DFT results

formula  system  functional  remark  reaction enthalpy at 298 K [kJ/mol]
the gas-phase ligand exchange WO2Cl2 + SiF4 → WO2ClF + SiClF3  -  PW6B95-D3(BJ)//ωB97X-D3(BJ)  not checked against measurements  55.1
the gas-phase abstraction Ru(cymene)(chd) + CH3 → Ru(cyclo[C(CH(CH3)2)CHCHC(CH2)CHCH])(chd) + CH4  chd: 1,3-cyclohexadiene, cymene: p-cymene  r2SCAN-D4//ωB97X-D3(BJ)  the same calculation in ωB97M-V missed its lab check on transition metals' reaction enthalpies  -61.6